Calculated properties

According to r2SCAN meta-GGA, CaF2 (calcium fluoride) [Fm-3m] (+3% equibiaxial strain in (110)) has a lowest zone-centre optic mode frequency (negative when imaginary) of 210.8 cm⁻¹, an average κL at room temperature of 6.630 W/(m·K) and an average lattice thermal conductivity of the isotopically pure crystal at room temperature of 6.654 W/(m·K). In experiments on unstrained CaF2 (fluorite, Fm-3m), the thermal conductivity is 9.5 W/(m K) (298 K, natural). According to PET-OMAD-S+D3(BJ) (machine-learned potential), YNaSSe [R3m] has a bulk modulus B of 49 GPa. At the HSE06 hybrid DFT level, arsenopyrite-type FeAsTe (uniaxial [010] strain of -3%) shows a longest Te–X distance (X = first-shell neighbor) of 2.648 angstrom and a mean transverse normal strain of 0.408 %. At the DD-r2SCANH level, KMg4As3 (potassium magnesium arsenide) [R-3m] shows a calculated electronic band gap of 2.01 eV. According to r2SCAN meta-GGA, ZrPd2In [Fm-3m] has a lowest zone-centre optic mode frequency (negative when imaginary) of 79.29 cm⁻¹. At the HSE06 hybrid DFT level, Ga2NAs [P3m1] shows a calculated electronic band gap of 0.00 eV. At the HSE06 hybrid DFT level, the Sc-Ir-Al compound ScIr2Al3 [P6/mmm] (remark: doubtful: it includes the strain energy of another functional's geometry) shows an enthalpy of formation of -0.92 eV per atom. At the PET-OMat-S (machine-learned potential) level, Cs2TaF4 [Fmmm] shows a mean atomic volume of 21.7 Å3/atom. According to DFT (PBEsol), MgK2GeSe4 [I-42m] (+1.2% equibiaxial strain in (110)) has an εs of 9.0. According to PET-OMAD-S (machine-learned potential), the Hf-Zn compound Hf2Zn [I4/mmm] has an enthalpy of formation of -0.18 eV per atom. According to HSE06 hybrid DFT, AlBN2 [Pmc2_1] (-2.4% equibiaxial strain in (100)) has a calculated lowest direct bandgap of 6.026 eV. According to MACE-MPA-0 (machine-learned potential), ScInB2N4 [I-42m] has a mean atomic volume of 9.8 Å3/atom.